Calculated properties

With LDA, we obtain for CrPCl [P3m1] (on the lattice of CrAsCl) a largest local magnetic moment (spin contribution) of 2.269 μB. Calculations on Ce3InO [Pm-3m] with HSEsol yield a largest local magnetic moment (spin contribution) of 1.033 μB. With LDA, we obtain for Cd2Mn2SeTe3 [Cm] (+3% (001) biaxial strain) a largest local magnetic moment (spin contribution) of 4.739 μB. With HSE06, we obtain for Ca3VSe4 [Pm-3m] a largest local magnetic moment (spin contribution) of 2.694 μB. With HSEsol, we obtain for Ag2CoSnS4 [Fmm2] a largest local magnetic moment (spin contribution) of 2.408 μB. Calculations on Ni2GeO4F2 [Pnma] with r²SCAN+rVV10 yield a largest local magnetic moment (spin contribution) of 0.891 μB. Calculations on CsFeMnO4 [Cm] with r²SCAN yield a largest local magnetic moment (spin contribution) of 3.940 μB. With r²SCAN, we obtain for Li2CoAlF7 [Imma] a largest local magnetic moment (spin contribution) of 2.770 μB.